DFT results

compound; space group; case; functional; remark; result
tetragonal Ag16BiGa7Al8Se32; No. 82; wavelength: 800, thickness: 1000, diameter: 30, bias: 2, gap: own, bands: semilocal; a photodiode's simulation (drift-diffusion, with HSEsol's gap and AMSET on r2SCAN's bands); for evenly absorbed light, since the calculation absorbs none; "photodiode bandwidth 1.57 GHz; saturation current density 263.6 A/cm²"
triclinic TiZn16Ge15As8P24; No. 1; wavelength: 850, thickness: 1000, diameter: 30, bias: 2, gap: own, bands: semilocal; a photodiode's simulation (drift-diffusion, with r2SCANh's gap and AMSET on r2SCAN's bands); -; "photodiode bandwidth 9.03 GHz; quantum efficiency at 850 nm 2 %; bandwidth-efficiency product 0.20 GHz; saturation current density 1507.0 A/cm²"